Simulation summary

compound, symmetry, system, functional, remark, result
"MgCp2 adsorbed on fluorinated monoclinic HfO2(-111), with 18.3 F per nm²", -, "not dissociated, surface concentration 0.76E14 cm-2", RPBE-D3//r2SCAN+rVV10, "not checked against measurements; partly dissociated, with a bond stretched by over 18%; the surface is metastable, as it has a lower form; a bond of the surface opens", adsorption energy (negative if bound) -1.24 eV
gas-phase ion-pair formation e⁻ + InMe2Cl → InMeCl⁺ + CH3⁻ + e⁻, -, -, PBE0-D3(BJ)//ωB97X-D3(BJ), not checked against measurements, thermochemical threshold energy at 0 K 9.57 eV
4-cation-layer rutile (P42/mnm) TiO2(101) slab in vacuum, -, uncovered surfaces, HSE06 on r2SCAN+rVV10 geometries, not checked against measurements; the k-mesh can miss a band edge, ionisation energy (mean of both faces) 7.75 eV; electron affinity (mean of both faces) 4.03 eV; theoretical band gap (counting any surface states) 3.72 eV
Zr2Si (dizirconium silicide), #140, complex of one Si atom on an Zr site and one Zr vacancy, r2SCAN meta-GGA, not checked against measurements; its lowest form is Si vacancy plus 2 × Si on Zr's site; a lower path may exist; uses lower magnetic states in which it wasn't relaxed, migration volume (along c) 8.0 Å³; Vineyard attempt frequency (along c) 3.2 THz; magnitude of the saddle's imaginary frequency (along c) 3.1 THz
amorphous In-Ga-Zn oxide (In:Ga:Zn = 1:2:1), -, "O atom (bonded to 1 Ga and 2 Zn; 2.91 Å from the defect) at interstitial H (charge +1; as a hydroxyl; nearest metals Ga at 2.5 Å, Ga at 2.5 Å, In at 2.6 Å, Ga at 2.9 Å and Ga at 3.3 Å)", LAK on r2SCAN geometries, such values missed their lab check; a learned potential made the glass, quadrupole coupling C_Q of ¹⁷O 4.92 MHz
interstitial H in amorphous InGaZnO4 (cooled at 3 K/ps), -, -, HSE06 (relaxed in HSE06), "a learned potential made the glass; not checked against measurements; the RPA puts such levels lower in energy; some of its traps are shallow in r2SCAN, and may ionise in a larger cell", "standard deviation over samples of the transition level (+1/-1, between each charge's most stable site) 0.10 eV"
"H-covered Si(001)-2×1, strained by +3.0% in its plane", -, "neutral Al atom on Si's site, lateral cell area of 2.51 nm²", HSE06-D3(BJ)//r2SCAN+rVV10, r2SCAN+rVV10 missed its lab check; its electronic state is in doubt, "segregation energy from the ninth atomic layer to the sixth atomic layer (negative if favourable) -0.01 eV; segregation energy from the ninth atomic layer to the top atomic layer, with that site's H gone to the gas as ½ H2 (negative if favourable) -0.33 eV"
amorphous Ga-Zn oxide (Ga:Zn = 5:1), -, "Ga atom (with a share of the trapped electrons; neighbours O at 1.92, 1.92 and 1.93 Å; H at 2.15 Å; nearest metal Ga at 2.44 Å; 1.54 Å from the defect) at an O vacancy holding one H (charge -1; as H on metal; the missing O was bonded to 3 Ga; nearest metals Ga at 1.5 Å, Ga at 1.7 Å, Ga at 1.9 Å, Ga at 3.3 Å and Ga at 3.5 Å)", LAK on r2SCAN geometries, "such values missed their lab check; a learned potential made the glass; metals trap two of the electrons, and in HSE06 such forms are almost never as stable as charge +1", quadrupole coupling C_Q of ⁷¹Ga -31.8 MHz; field-gradient asymmetry η 0.08
amorphous In-Ga-Zn oxide (In:Ga:Zn = 1:1:4), -, "Zn atom (bonded to 5 O at 1.98 to 2.25 Å), defect-free, quenched sample 1", HSE06 on r2SCAN geometries, such values missed their lab check; a learned potential made the glass, quadrupole coupling C_Q of ⁶⁷Zn -13.3 MHz
polar o-ZrO2 with 6.25% of the cations replaced by Ba and 3.12% of the O sites left vacant as compensation, -, "ε_biax = +2%, (001) film, one Zr30Ba2O62 SQS, monodomain, axes: 1 long, 3 along P (P = 0 in fluorite)", DFT-LDA, not checked against measurements, elastic constant C44 77 GPa; elastic constant C55 65 GPa; elastic constant C66 82 GPa
uncovered Cu(111) substrate, -, "one impact of a neutral 75 eV Ar atom, incident perpendicular to a 0 K slab, targeted 0.1 Å from the uppermost Cu atom, undeflected path passing 0.10 Å from a top Cu atom and 1.36 Å from one 2.1 Å below the top, depths positive below and negative above the uppermost host atom", r2SCAN molecular dynamics, "the pseudopotentials make the closest collision's repulsion too high; one trajectory, not a mean", depth of the projectile (at 24.4 fs) -1.13 Å; depth of the projectile (at 35.3 fs) -1.68 Å; depth of the projectile (at 46.5 fs) -2.27 Å; depth of the projectile (at 58.3 fs) -2.90 Å; depth of the projectile (at 69 fs) -3.48 Å; depth of the projectile (at 80 fs) -4.09 Å
"SiMe3(NHSiMe3) adsorbed on Ge(100)-(2×1), with one H on each dimer atom", -, "not dissociated, surface concentration 0.78E14 cm-2", r2SCAN+rVV10, not checked against measurements, adsorption energy (negative if bound) -0.50 eV
clean Si(100)-p(2×2) with buckled dimers, -, "S atom (bonded to H and C, and to Si of the surface) of intact adsorbed MeSH, surface coverage 0.85 nm⁻²", PBEsol ΔSCF on r2SCAN+rVV10 geometries, "its lab check passed, but had no case like this; at best metastable, as a reacted form is lower", "core-level S 2p3/2 binding energy (from the vacuum level of the adsorbate-free surface, calibrated to one measured line) 169.27 eV"
Mo3CoB3, #63, "r²SCAN geometry, a < b < c setting", HSE06 hybrid DFT, -, mean Fermi velocity 3.92 ×10⁵ m/s
hcp Ru Σ13 (31-40)[0001] symmetric tilt grain boundary containing N, -, A = 0.83 nm² per solute, r2SCAN meta-GGA, only its sign was checked against measurements; the host has moments that may be an artifact, Rice-Wang change in the work of separation per solute atom (negative if embrittling) (solute at its most stable site on either fracture surface) -1.18 eV; change in the work of separation per area (solute at its most stable site on either fracture surface) -0.23 J/m²
O-vacancy defect near the interface of an amorphous HfO2 film on amorphous InGaZn4O7, -, "0.2 Å into the amorphous HfO2 from interface 1, total charge 0, reaction: the O vacancy + H2 → 2 H on its cations", HISS, one path at one site in one model; not checked against measurements, energy of the initial state relative to the neutral site alone and H2 in the gas 0.52 eV; energy of the final state relative to the neutral site alone and H2 in the gas -1.23 eV
neighbouring upper- and lower-sublayer Se vacancies in free-standing monolayer 1T-PtSe2, -, -, r2SCAN+rVV10, depends on the cell's size; not checked against measurements, formation energy when neutral (from solid Se) 4.58 eV; formation energy when neutral (Pt-rich) 3.52 eV; formation energy when neutral (Se-rich) 4.58 eV
"near-interface Ga dangling bond backed by three N, Al2SiO5 on GaN(0001)", -, "0.9 Å into the GaN from interface 1, the Ga face, (0001), of GaN against Al2SiO5, total charge 0, reaction: Ga• + H2 → Ga-H + H", RPBE, "one path at one site in one model; the released atom ends up bonded, not free; not checked against measurements", forward barrier 0.67 eV
amorphous In-Ga oxide (In:Ga = 1:1), -, "In atom (bonded to 5 O; 3.89 Å from the defect) at an O vacancy holding one H (charge +1; as H on metal; the missing O was bonded to 3 In; nearest metals In at 2.0 Å, In at 2.2 Å, In at 2.5 Å, Ga at 3.4 Å and In at 3.4 Å)", LAK on r2SCAN geometries, "such values missed their lab check, which had only other elements; a learned potential made the glass", quadrupole coupling C_Q of ¹¹⁵In 220 MHz
α-quartz SiO2, P3221, "Mg on Si's site next to interstitial H, charge -1, C1 symmetry, local vibrational mode: the 2nd highest of 3, a bend or wag of H across its bond to O, in a phonon gap", r2SCAN meta-GGA, "its lab check passed, but had no case like this", "harmonic wavenumber 1016 cm-1; harmonic wavenumber (72-site cell, one k-point) 1025 cm-1"
third transition state in the aqueous cleavage of the Si-O bond of SiF3-OB(OH)3⁻ (a cluster model of borosilicate glass) by HF with H3O⁺, -, "3 further explicit waters, etchant at 1 mol/L, its parts already together, associative path; at this point: Si-O forms", ωB97M-V/SMD//B3LYP-D4, -, Si-O Wiberg bond order (bond to the leaving group) 0.54; intrinsic atomic orbital charge on the central Si 2.06 e; intrinsic atomic orbital charge on the leaving O -0.73 e; Si-O Wiberg bond order (forming bond) 0.04
gaseous GaF, -, name: gallium monofluoride, r2SCAN-D4//ωB97X-D3(BJ), this method's mean absolute error is over its lab check's limit, vertical ionization energy 10.56 eV
a parallel bilayer of MoSe2 in AbA AbA stacking, -, "under a vertical pressure of 0.5 GPa, sites lettered from the bottom, anions in capitals", optB86b-vdW, not checked against measurements; sensitive to the choice of valence shells, energy (enthalpy) relative to AbA BcB stacking 92.54 meV per unit cell; interlayer spacing between the facing atomic planes 3.712 Å
Si-terminated fluorite CoSi2(111) / CsCl-type IrAl(110) junction, -, "listed from the bottom up, strained by up to 2.3%, each crystal's close-packed rows turned from the last one's by 9°", DFT (PBEsol), the same calculation in r2SCAN missed its lab check; an idealized interface, work of adhesion (between the lower CoSi2 and the upper IrAl) 2.82 J/m²